DFT results

At the HSE06 hybrid DFT level, a (101)-oriented tetragonal VRu3Ge2 surface (P4/mmm, #123) (11.3 Å thick film) (remark: doubtful) shows a work function of 4.39 eV.

According to r2SCAN+SOC, the (001) surface of HfAs (Cmcm) (10.9 Å film) has a work function of 3.11 eV.

At the HSE06 hybrid DFT level, the (010) surface of TaSi2C3 (Cmc21) (8.5 Å film) shows a work function of 4.33 eV.

At the r2SCAN meta-GGA level, a (100)-oriented tetragonal TaW4 surface (I4/m, #87) (14.2 Å thick film) shows a work function of 4.38 eV.

At the GAM level, a (001) slab of Ir2O2F3 (thickness ≈ 11 Å, indices referred to the ordered cell, Cl substituted for the outermost F) (remark: doubtful) shows a work function of 6.29 eV.

According to HSE06 hybrid DFT, a (100)-oriented tetragonal La2SbTe3 surface (P4/nmm, #129) (6.6 Å thick film) has a work function of 4.22 eV.

According to rev-vdW-DF2, a two-dimensional structure of monoclinic HfTiSSe3 (C2/m, #12) (layer count 2) has a work function of 5.65 eV.

At the DFT-LDA level, the (001) surface of VW2 (I4/mmm) (9.2 Å film) shows a work function of 3.88 eV.

According to TASK, a (100)-oriented monoclinic Sc2Co2Si surface (C2/c, #15) (12.7 Å thick film) has a work function of 3.29 eV.

At the r2SCAN meta-GGA level, a (110)-oriented cubic AuCuSi surface (F-43m, #216) (4.0 Å thick film) shows a work function of 4.65 eV.

According to vdW-DF3-opt2, a (10-10)-oriented trigonal Hf2NbC3 surface (P-3m1, #164) (8.4 Å thick film) has a work function of 3.97 eV.

According to r2SCAN meta-GGA, a (001)-oriented orthorhombic Ti5Co6Ni surface (Immm, #71) (11.8 Å thick film) has a work function of 4.46 eV.

According to DFT (PBEsol), the (10-10) surface of BaTiBi3 (P63/mmc) (19.5 Å film) has a work function of 3.70 eV.

According to vdW-DF2, Al substituting for Pt (next to 6 S) in a sheet of Pt3SeS5 (1 in 9) (remark: doubtful) has a work function of 6.43 eV.

At the DFT (PBEsol) level, a (001)-oriented monoclinic Y4CTe2 surface (C2/m, #12) (14.6 Å thick film) shows a work function of 2.90 eV.

At the r2SCAN+rVV10 level, a (001)-oriented tetragonal CrCuAl surface (P4/nmm, #129) (8.4 Å thick film) shows a work function of 4.89 eV.

At the r2SCAN meta-GGA level, a (110)-oriented orthorhombic Sc4O surface (Cmce, #64) (8.4 Å thick film) shows a work function of 2.90 eV.

At the rVV10 level, the (110) surface of UAu2Al2 (Cmme) (8.5 Å film) (remark: not the ground state) shows a work function of 4.28 eV.

According to HSE06 hybrid DFT, a (100)-oriented tetragonal Ni2ZrGe2 surface (P4/nmm, #129) (7.6 Å thick film) has a work function of 4.10 eV.

According to r2SCAN+rVV10, a (001)-oriented tetragonal Ba2IrO4 surface (I4/mmm, #139) (19.8 Å thick film) has a work function of 2.21 eV.

At the DFT (PBEsol) level, a (100)-oriented tetragonal YPtAg2 surface (I4/mmm, #139) (4.0 Å thick film) shows a work function of 3.42 eV.

At the r2SCAN meta-GGA level, a (110)-oriented tetragonal Nb3Au surface (P4/mmm, #123) (7.1 Å thick film) shows a work function of 4.41 eV.

At the vdW-DF3-opt2 level, the (10-10) surface of Ti2RuAl3 (P63/mmc) (13.2 Å film) shows a work function of 4.13 eV.

According to r2SCAN meta-GGA, a (0001)-oriented trigonal La2Pt6Zn surface (P-3m1, #164) (12.1 Å thick film) (remark: doubtful) has a work function of 4.79 eV.

According to HSE06 hybrid DFT, a (110)-oriented tetragonal VPt8 surface (I4/mmm, #139) (11.7 Å thick film) has a work function of 5.41 eV.

According to r2SCAN meta-GGA, the (001) surface of TiTa5W6 (Immm) (20.3 Å film) has a work function of 4.90 eV.

According to r2SCAN meta-GGA, a (010)-oriented monoclinic PtSeTe surface (C2/m, #12) (8.0 Å thick film) has a work function of 5.09 eV.

According to HSE06 hybrid DFT, a (11-20)-oriented rhombohedral Be6NiZn surface (R-3m, #166) (9.2 Å thick film) has a work function of 5.10 eV.

According to HSE06 hybrid DFT, a (101)-oriented tetragonal Ta5Mo4Pt surface (P4/mmm, #123) (9.5 Å thick film) has a work function of 3.60 eV.

According to N12, a (001)-oriented orthorhombic YbPdZn surface (Pnma, #62) (7.8 Å thick film) has a work function of 2.41 eV.

According to DFT (PBEsol), a (110)-oriented cubic ZrRuNiIn surface (F-43m, #216) (4.5 Å thick film) has a work function of 4.09 eV.

According to r2SCAN meta-GGA, a (101)-oriented tetragonal Mg8Bi surface (I4/mmm, #139) (12.1 Å thick film) has a work function of 3.55 eV.